Computed values

r²SCAN+rVV10 run on Bi-doped anatase TiO2 with 2 Bi substituting for Ti and 1 oxygen vacancy per 12 formula units, lowest in energy of the arrangements tried, cell shape and volume relaxed, space group P1 (remark: not checked against measurements; the anatase cell is partly reconstructed) finished: ⟨Bi–X⟩ bond length = 2.266 angstrom, minimum Bi bond distance d_min = 2.108 angstrom, effective coordination number of Bi = 5, largest Bi displacement magnitude u_max from ideal positions = 0.49 angstrom, ⟨Ti–X⟩ bond length = 1.913 angstrom, minimum Ti bond distance d_min = 1.733 angstrom